Calculated properties

Calculations on S at the Rh(111)/TiN(111) coincidence interface with N-terminated TiN (one solute atom per 1.00 nm², with TiN strained -0.4% and -0.4% to fit a 16:13 surface-cell match at 13.9° rotation) with r²SCAN (remark: not checked against measurements; an idealized interface, with no sites tried inside the TiN; the host has moments that may be an artifact) yield a free-surface segregation energy from a substitutional site in bulk Rh (negative if bound) (solute on the TiN fracture surface) of -0.57 eV. Calculations on the reaction Mo(C6H6)2 → Mo(C6H6)* + C6H6 on amorphous Al2O3 with 7.2 OH/nm² (slab cell with a surface area of 1.11 nm²) with r2SCAN+rVV10 (remark: this method missed its lab check on barriers; a higher saddle may lie on the way; a lower path may exist; a structure isn't fully relaxed; one patch of a glass that a learned potential made; the slab has a lower form) yield a transition-state energy (relative to the separated reactants) of 0.91 eV. Calculations on the elementary step CH2CCHCC* → CHCCHCC* + H* at the Al/Ni-terminated (110) surface of NiAl with optB88-vdW//rev-vdW-DF2 (remark: not checked against measurements) yield a reaction energy (each species adsorbed separately) of 0.75 eV. Calculations on an extra O atom in amorphous WSi2 (mean over cells, most stable site half filled in equilibrium with ideal triplet O2 gas) with r²SCAN (remark: not checked against measurements; the glass itself settled at a site, which makes this unsure; a learned potential made the glass) yield a log10 of the gas pressure in bar (25 °C) of -93.2, a log10 of the gas pressure in bar (100 °C) of -72.5 and a log10 of the gas pressure in bar (400 °C) of -36.0.